Co₅Nb₂W (Imm2, #44) by MACE-MPA-0 (machine-learned potential) -> wavenumber of the lowest-lying optical phonon at the Brillouin zone centre (negative if imaginary) 81.21 cm^-1
Fe4Pt3Co (C2/m) by HSE06 (remark: doubtful: it includes the strain energy of another functional's geometry) -> formation energy per atom -0.38 eV/atom
Bi₂F₈Fe (C2/m, #12), +1% biaxial strain in the (001) plane by PBEsol+U+SOC -> maximum spin magnetic moment on a single atom 3.799 μ_B, magnitude of the largest atomic orbital magnetic moment 0.087 μ_B
H₄PbTi (R3̄m, #166) by vdW-DF-cx -> wavenumber of the lowest-lying optical phonon at the Brillouin zone centre (negative if imaginary) -380.4 cm^-1